First-principles data

Within r²SCAN-D4//ωB97X-D3(BJ), the electron-induced cleavage of a free BF(NH₂) molecule into neutral BF, the NH₂⁺ fragment ion and 2 outgoing electrons (remark: not checked against measurements) is found to have a thermochemical threshold at 0 K of 14.72 eV.
Within r²SCAN on r²SCAN+rVV10 geometries, a C atom (in C11H21O2; bonded to 2 C and O) of reacted 2,2,6,6-tetramethyl-3,5-heptanedione (enol) (turned into C11H21O2 (with H from the slab, on Si)) on Si(100)-(2×1), with one H on each dimer atom (coverage 0.42 per nm²) (remark: other products may be lower) is found to have a ground-state q_Bader(C) of 0.34 e, a Bader charge of C with the core hole (hole charge included) of -0.60 e and an extra electrons in the adsorbate's Bader volumes with the core hole relative to the ground state (overestimate of charge transfer) of 0.11.
O vacancy with added N near the amorphous HfO₂/amorphous InGaZn₄O₇ interface (depth in a-HfO₂ = 1.0 Å, relative to interface 1) was studied in r2SCAN meta-GGA (remark: one site in one model; a metastable level in HSE06; the glass itself may hold the carrier; includes a wider rearrangement of the stack; the same calculation in HSE06 missed its lab check), where its +1/0 trap level above the valence band edge of amorphous InGaZn₄O₇ equals 1.23 eV.
The reaction OH* + BuPO3H2 → O2P(OH)Bu* + H2O (BuPO3H2 = butylphosphonic acid) on amorphous TiO₂ with 4.1 OH/nm² (lateral cell area 1.46 nm², under 10 Pa of gas) was studied in transition-state theory on ωB97M-V//r²SCAN+rVV10 (remark: r2SCAN+rVV10 missed its lab check on sticking probabilities; an upper limit; no saddle was found; one patch of a glass that a learned potential made; the path is probably at a poor site; with estimated vibrations), where its log10 of the reaction probability per impingement at T = 250 °C equals 0.0.
the HF + Ge(OH)(GeH₃)₂(SiH₃) reaction yielding GeF(OH)(GeH₃)₂ + SiH₄ in water (1 molar in pure water, molecules treated as undissociated, explicit solvent omitted) was studied in ωB97M-V/C-PCM//B3LYP-D4 (remark: checked against only a few measurements), where its Gibbs free energy of reaction at 25 °C equals -57.7 kJ/mol.
a Pca2_1 HfO₂ (111) slab in vacuum (5 cation layers) (polar axis along c, 4 O per surface replaced by 2 F each, per 45 Å² cell) was studied in one-shot HSE06 on r²SCAN+rVV10 orbitals and geometries (remark: not checked against measurements), where its total energy of the corresponding bulk phase relative to the bulk m-phase (P21/c) equals 71.9 meV per cation and its shift in bulk-based ionization potential from the bare-slab value (averaged over both surfaces) equals 1.91 eV.
Within r²SCAN ΔSCF on HSE06 geometries, an O atom (bonded to 2 Si at 1.59 to 1.67 Å with an angle of 138°; 3.4 Å from the defect's centre; 0.8 Å into the amorphous SiO2 from the Si0.75Ge0.25/SiO2 interface at the channel's lower face) at a Si dangling bond (backed by two Ge and one Si) (charge -1; 0.3 Å into the Si0.75Ge0.25 from the Si0.75Ge0.25/SiO2 interface at the channel's lower face) in a stack of HfO₂/SiO₂/strained-Si₀.₇₅Ge₀.₂₅(001) stack (Si in-plane lattice parameter) (remark: atoms' shifts narrowly missed their lab check; one small model of the interface; the alloy is an ordered stand-in) is found to have an O 1s core-level shift (CLS) referenced to the same atom in the defect-free cell of -0.48 eV.
In at the Al position in khatyrkite (copper dialuminide) was studied in r2SCAN meta-GGA (remark: not checked against measurements), where its defect relaxation volume equals 7.8 Å3, its slope of the defect formation energy versus biaxial strain in the (001) plane (tensile positive) equals -75 meV/% and its slope of defect formation energy vs. axial tensile strain, uniaxial stress in the [100] direction equals -24 meV/%.
Within RPBE + dilute-defect thermodynamics, hexagonal WAl₅ (space group #182) (0.2 atomic percent excess aluminum) (remark: the same calculation in r2SCAN missed its lab check on diffusion in compounds; a lower path may exist; may depend on the cell's size) is found to have an in-plane (basal) effective diffusion activation energy for interstitial W at 300 °C, sum of formation and migration energies of 7.87 eV.
the gas-phase insertion HfCl4 + SiF2 → Hf(SiClF2)Cl3 was studied in ωB97X-D3(BJ), where its entropy of the singlet transition state for step 1 of 2 relative to the separated reactants at 298 K and 1 bar equals -167.0 J/(mol K) and its zero-point vibrational energy (ZPVE) of the transition state relative to the separated reactants for singlet step 1 of 2 equals 3.7 kJ/mol.
Cl_i in a-In-Ga-O (In:Ga = 1:1) (where at net charge -1 it sits as a chloride ion forming 2.59 Å, 2.85 Å and 2.97 Å Cl–In bonds, electron chemical potential at the CBM, referred to (1/2)Cl₂) was studied in HSE06 (relaxed in HSE06) (remark: a learned potential made the glass; not checked against measurements; one site in one model), where its formation energy of the defect in the -1 charge state equals -0.79 eV.
a zero-bias junction of w-Zn₀.₆₇Mg₀.₃₃O(0001) with N-terminated TiN(111) on both sides (single-domain film of 8 cation layers, zigzag-chain ordering of the minority cation, abrupt interfaces, rocksalt TiN coherently strained to the film) was studied in HSE06 band edges on the r²SCAN+rVV10 line-up (remark: this method missed its lab check; the electrode is strained by up to 6.1%; an electrode reconstructed; a band edge is near the Fermi level in r2SCAN+rVV10, so carriers may spill into the film), where its EC − EF at the interface that the polarisation points away from equals 0.64 eV, its electron Schottky barrier height with polarization pointing toward the interface equals 1.48 eV, its EF − EV at the interface that the polarisation points away from equals 2.80 eV and its Schottky barrier for holes ΦBp (P toward the contact) equals 1.96 eV.